Computed values

Task: estimate the r2SCAN meta-GGA result for N_O at the (110) twin boundary in monoclinic HfO2 (substituting for O 0.3 Å from the boundary plane, charge -1, one solute atom per 1.15 nm²) (remark: not checked against measurements; no finite-size charge correction).
Answer: segregation energy from a substitutional site in bulk HfO2 (negative if bound) 0.09 eV